PBE predicts that CsRbSc₂Se₄ in No. 12 has a mean atomic volume of 29.0 Å^3/atom. PET-OMAD-S (machine-learned potential) predicts that CsPbSnI₅ in No. 69 (+1% uniaxial strain along [010], other dimensions held) has an E(ε) − E(0) of 0.414 meV/atom and a stress along the uniaxial loading direction (positive for tension) of 0.334 GPa. PBEsol gives a two-dimensional crystal of SnPtS₄ an a-axis lattice constant of 3.592 Å, a cell parameter along the b axis of 6.206 Å, an average nearest-neighbor distance ⟨dNN⟩ of 2.411 Å and a thickness between the outermost atoms of 2.797 Å. PBE gives TaCrP in No. 62 a largest on-site spin moment of 1.330 Bohr magnetons.